{"formula": "atomic fluorine on the bare W(110) surface", "case": "coverage 0.88 per nm²", "xc": "r²SCAN+rVV10", "length of the shortest adsorbate-to-surface F-W bond [Å]": 2.13}